Computed values

According to r2SCAN, the (100) surface plane of Pt2NiZn in I4/mmm (film thickness 7.8 Å) has an average nearest-neighbor distance of 2.606 Å, a slab thickness between the outermost nuclei of 5.995 Å and a shortest nearest-neighbor distance of 2.584 Å.
According to r2SCAN, the (110) surface plane of Ca4ZnAl in P4/mmm (film thickness 13.0 Å) has an average nearest-neighbor distance of 3.133 Å, a slab thickness between the outermost nuclei of 10.62 Å and a shortest nearest-neighbor distance of 3.035 Å.